Computed values

Q: What does r²SCAN give for Ni at the Σ11 (332)[1-10] symmetric tilt grain boundary in fcc Cu (substituting for Cu 3.6 Å from the boundary plane, one solute atom per 1.20 nm²) (remark: this method missed its lab check)?
A: The segregation energy relative to a substitutional site in bulk Cu (negative = favorable segregation) is 0.06 eV.